{"compound": "rhombohedral Ir3S8", "space_group": "#148", "method": "HSE06", "mean electron mass [electron masses]": 0.96}
{"compound": "cubic Sr2Si", "method": "r2SCAN", "mean Bader charge (Sr) [e]": 1.30, "mean Bader charge (Si) [e]": -2.60}
{"compound": "orthorhombic RuMnBa4O8", "space_group": "#65", "method": "r2SCAN+U", "electron mass (along c) [m_e]": 0.40, "electron mass (along a) [m_e]": 0.40}
{"compound": "monoclinic V4Ba2Te3O18", "space_group": "#15", "method": "r2SCAN", "theoretical least direct gap [eV]": 3.23, "theoretical band gap with spin-orbit coupling [eV]": 3.19}
{"compound": "tetragonal GaPt9Y2", "space_group": "#123", "method": "r2SCAN", "energy of formation [eV per atom]": -0.85}
{"compound": "Ga2BiAs", "space_group": "R3m", "method": "r2SCAN+rVV10", "interband ε2 (3 eV)": 14, "interband ε2 (5 eV)": 9.3}
{"compound": "triclinic Zr2ON2", "space_group": "#1", "method": "r2SCAN", "hole mass (at 12° from [101]) [m_e]": 0.88, "hole mass (at 20° from [011]) [m_e]": 2.7, "hole mass (at 16° from [110]) [m_e]": 8.4}
{"compound": "InTaF6", "space_group": "R-3m", "method": "r2SCAN", "field gradient Vzz (In) [×10²¹ V/m²]": 2.15, "field gradient's asymmetry (In)": 0.00, "quadrupole coupling size (In) [MHz]": 40.0, "highest NQR line (In) [MHz]": 6.67, "field gradient Vzz (Ta) [×10²¹ V/m²]": -4.45, "field gradient's asymmetry (Ta)": 0.00}
{"compound": "orthorhombic Ga4Sc2Sr", "space_group": "#71", "method": "r2SCAN", "quadrupole coupling size (Sc) [MHz]": 8.43, "highest NQR line (Sc) [MHz]": 1.80}
{"compound": "monoclinic BeLiCsCl4", "space_group": "#11", "method": "r2SCAN+rVV10 shifted to the HSE06 gap", "refractive index at long wavelengths": 1.67, "electronic permittivity": 2.80, "refractive index at 589 nm": 1.69, "birefringence at long wavelengths": 0.007, "birefringence at 589 nm": 0.007, "Abbe number": 54}
{"compound": "trigonal ScCaKCl6", "space_group": "#163", "method": "r2SCAN+rVV10 shifted to the HSE06 gap", "refractive index at 589 nm (across c)": 1.69, "refractive index at 589 nm (along c)": 1.68}
{"compound": "monoclinic ZrAgCl5", "space_group": "#15", "method": "r2SCAN + SOC", "valence spin splitting [meV]": 0.00, "valence spin splitting coefficient α [eV Å]": 0.00, "conduction spin splitting [meV]": 0.00, "conduction spin splitting coefficient α [eV Å]": 0.00}